K3CaHg2F9 in P-3m1 by DFT-r2SCAN -> distance to the next valence band 0.00 eV
TlPbMnCl6 in P1 by r2SCAN+U+rVV10 -> sizes of spin moments (with spin-orbit coupling, Mn) 3.75 μB, net spin moment (with spin-orbit coupling) 4.00 μB per formula unit